Computed values

BiAsSe3 (space group No. 11), conduction-band electrons
functional: HSE06 with spin–orbit coupling
thermoelectric power at 900 K and a carrier density of 1e+18 cm⁻³: -185 μV K⁻¹
thermoelectric power at 900 K and a carrier density of 1e+19 cm⁻³: -367 μV K⁻¹
thermoelectric power at 900 K and a carrier density of 1e+20 cm⁻³: -220 μV K⁻¹
thermoelectric power at 900 K and a carrier density of 1e+21 cm⁻³: -100 μV K⁻¹